First-principles data

CuNb$_2$Sb$_3$ in P$\bar{4}$m2 / SOGGA / E$_f$: -0.27 eV/atom
Fe$_2$Co$_2$Al in R$\bar{3}$m / DFT-PBEsol / E$_f$: -0.24 eV/atom
Pd$_3$Ni$_3$Ag$_2$AuIn$_6$ in R3 / DFT-HSE06 / E$_f$: -0.32 eV/atom
AlMoIrRh in Pmmm / DFT-HSE06 / E$_f$: -0.35 eV/atom
Zr$_2$ZnAl in Pmmm / MACE-MPA-0 (machine-learned potential) / E$_f$: -0.35 eV/atom
Ag$_2$CdSnSe$_4$ in Ama2 / DFT-PBEsol (remark: doubtful: it relaxed to a cell whose proportions differ from the given one's by over 8%) / E$_f$: -0.22 eV/atom [experiment: Ag2CdSnSe4 (orthorhombic, Cmc21): formation enthalpy -300.8 kJ/mol (298 K, EMF)]
CoCu$_5$ in C2/m / DFT-PBEsol / E$_f$: 0.11 eV/atom
NbW$_3$S$_7$Se in P3m1 / DFT-r2SCAN (remark: doubtful: it includes the strain energy of another functional's geometry) / E$_f$: -0.96 eV/atom
Au$_2$CdSiSe$_3$Te in Cm / DFT-HSE06 / E$_f$: -0.28 eV/atom
HgPb$_4$SSe$_4$ in I4/m / DFT-r2SCAN / E$_f$: -0.55 eV/atom
AgAlTe$_2$ in Amm2 / r²SCAN+D4 (remark: doubtful: it includes the strain energy of another functional's geometry) / E$_f$: -0.30 eV/atom
NaLiRu$_2$S$_6$ in C2 / MACE-MPA-0 (machine-learned potential) / E$_f$: -0.45 eV/atom
Cs$_2$CuAuC$_4$ in P4/mmm / PET-MAD-S 1.6+D3(BJ) (machine-learned potential) / E$_f$: 0.18 eV/atom
Al$_5$N$_2$PAs$_2$ in R3m, R3m configuration, 10% heteroatomic pairs / SCAN+rVV10 (remark: doubtful: it includes the strain energy of another functional's geometry) / E$_f$: -0.65 eV/atom
Ti$_3$WCoAl$_5$ in P4mm / PET-OMat-S (machine-learned potential) / E$_f$: -0.33 eV/atom
CuTaVO$_6$ in P$\bar{1}$, P$\bar{1}$ configuration, 33% heteroatomic pairs / DFT-PBEsol (remark: not the ground state) / E$_f$: -2.14 eV/atom
Be$_2$SnGePAs$_3$ in P1 / PET-OMat-S (machine-learned potential) / E$_f$: -0.19 eV/atom
SrCu$_2$GeSe$_4$ in I$\bar{4}$2m / DFT-HSE06 (remark: doubtful: it includes the strain energy of another functional's geometry) / E$_f$: -0.80 eV/atom
Sr4SnGeO8 in Cmmm / MACE-MPA-0 (machine-learned potential) / E$_f$: -2.55 eV/atom
Cd$_5$HgS$_5$Te in P3m1 / SevenNet-0+D3(BJ) (machine-learned potential) / E$_f$: -0.53 eV/atom
Sr$_2$CuAuO$_4$ in C2/m / SevenNet-l3i5 (machine-learned potential) / E$_f$: -1.58 eV/atom
CGa$_4$Cl$_6$O in R3m / r²SCAN+D3(BJ) / E$_f$: -0.95 eV/atom
LiVPtHg in F$\bar{4}$3m / r²SCAN+rVV10 / E$_f$: -0.16 eV/atom
Rb$_2$CsNbO$_4$ in Ama2 / MACE-MPA-0 (machine-learned potential) / E$_f$: -2.23 eV/atom
La$_2$OsRhSi$_4$ in Amm2 / OFR2 / E$_f$: -0.87 eV/atom
Tl2TeO2F4 in I4/m / SevenNet-l3i5 (machine-learned potential) / E$_f$: -1.63 eV/atom
Ba$_2$CaMgCd$_2$Sb$_2$As$_2$ in Cm / DFT-HSE06 / E$_f$: -0.91 eV/atom
CeIrAl$_4$Ga$_2$ in P4/mmm / DFT-HSE06 (remark: doubtful: it includes the strain energy of another functional's geometry) / E$_f$: -0.72 eV/atom
Cs$_3$TeO$_4$F in I4/mcm / DFT-PBEsol / E$_f$: -1.74 eV/atom
TaW$_7$ in C2/m / DFT-HSE06 / E$_f$: -0.06 eV/atom
TiTa$_5$NiPt in Pmm2 / DFT-HSE06 / E$_f$: -0.33 eV/atom
HfPdBi in P-62m / DFT-r2SCAN / E$_f$: -0.19 eV/atom